DFT results

* amorphous WO3 with 4.1 OH per nm² (a model of tungsten's native oxide), reaction O-H* + Hf(NMe2)4 → O-Hf(NMe2)3* + HNMe2 (Hf(NMe2)4 = tetrakis(dimethylamido)hafnium) at a full inhibitor layer of butylphosphonic acid (bound by BuPO3H2 + OH* → PC4H10O3* + H2O; 1.4 per nm²), less one molecule per cell,, 1.46 nm² cell: rev-vdW-DF2//r2SCAN+rVV10 (remark: not checked against measurements; may be too low, as electrons probably enter the slab's coarsely sampled conduction band; one patch of a glass that a learned potential made) reaction energy (from the separated reactants to the adsorbed products) -2.11 eV, reaction energy (from the separated reactants to the separated products) -1.58 eV
* alpha-cristobalite SiO2(101) with 4.9 surface NH2 sites/nm², reaction N-H* + MoOCl4 → N-MoOCl3* + HCl, 1.63 nm² periodic slab model: rev-vdW-DF2//r2SCAN+rVV10 (remark: not checked against measurements; the adsorbed by-product has given its proton to another atom; the slab has a lower form; the surface is metastable, as it has a lower form) reaction energy (from the separated reactants to the adsorbed products) -1.15 eV, desorption energy of the gaseous product 0.92 eV
* bare C54 TiSi2(001) surface, reaction C4H9S* + H2O → BuSH + OH* at a full inhibitor layer of butanethiol (bound by BuSH → C4H9S* + H*; 5.1 per nm²), 1.57 nm² periodic slab model: rev-vdW-DF2//r2SCAN+rVV10 (remark: r2SCAN+rVV10 missed its lab check on layers' densities and losses; the slab has a lower form) reaction energy (from the separated reactants to the adsorbed products) -0.04 eV, reaction energy (from the separated reactants to the separated products) 0.75 eV, reaction energy (from the separated reactants to the separated products, with the surface annealed) 0.77 eV, desorption energy of the gaseous product 0.79 eV
* bare tungsten(110), reaction HfCp2Me2 → Hf(C5H5)2Me* + Me* (HfCp2Me2 = bis(cyclopentadienyl)dimethylhafnium) at a full inhibitor layer of aniline (bound by aniline → C6H6N* + ½ H2; 2.7 per nm²), less one molecule per cell,, 1.48 nm² periodic slab model: rev-vdW-DF2//r2SCAN+rVV10 (remark: not checked against measurements) reaction energy (from the separated reactants to the adsorbed products) -0.67 eV
* bare amorphous HfO2, reaction [C6H6N]* + Ru(tmm)(CO)3 → [C6H6N]Ru(tmm)(CO)2* + CO (Ru(tmm)(CO)3 = tricarbonyl(trimethylenemethane)ruthenium) at a full inhibitor layer of aniline (bound by aniline → C6H6N* + H*; 1.7 per nm²), 1.19 nm² cell: HSE06-D3(BJ)//r2SCAN+rVV10 (remark: not checked against measurements; one patch of a glass that a learned potential made) reaction energy (from the separated reactants to the adsorbed products) 0.89 eV, reaction energy (from the separated reactants to the separated products) 0.80 eV
* bare TiN(100), reaction Mo(cht)(CO)3 → Mo(cht)(CO)2* + CO* (and then CO leaves to the gas; Mo(cht)(CO)3 = tricarbonyl(cycloheptatriene)molybdenum) at a full inhibitor layer of bis(dimethylamino)dimethylsilane (bound by SiMe2(NMe2)2 → SiC4H12N* + C2H6N*; 1.1 per nm²), less one molecule per cell,, 1.78 nm² cell: optB88-vdW//r2SCAN+rVV10 (remark: not checked against measurements) reaction energy (from the separated reactants to the adsorbed products) -2.07 eV, reaction energy (from the separated reactants to the separated products) -1.11 eV
* bare ruthenium(0001), reaction Rh(acac)3 → C15H20O6Rh* + H* (by C-H scission; Rh(acac)3 = tris(acetylacetonato)rhodium), 1.57 nm² periodic slab model: r2SCAN+rVV10 (remark: not checked against measurements) reaction energy (from the separated reactants to the adsorbed products, with the surface annealed) -4.27 eV
* bare molybdenum(110), reaction [O]* + MoOF4 → F* + [O]MoOF3* at a full inhibitor layer of acetic acid (bound by AcOH → C2H3O* + O* + ½ H2; 3.9 per nm²), 1.54 nm² periodic slab model: r2SCAN+rVV10 (remark: not checked against measurements) reaction energy (from the separated reactants to the adsorbed products) -2.25 eV